Compound, Symmetry, Theory, Effective static dielectric constant seen by a point charge
Sr4HfO6, R-3c, r2SCAN meta-GGA, 18.6
UY6O12, No. 148, r2SCAN meta-GGA, 15.1
WMg3N4, No. 31, r2SCAN meta-GGA, 8.8
Bi2Ca2Sr2S, No. 139, r2SCAN+rVV10, 23.7